Calculated properties

Ag3Te2 (P-421m, no. 113), (001) surface plane, 5.1 Å film by BLYP → calculated VBM–CBM gap 0.00 eV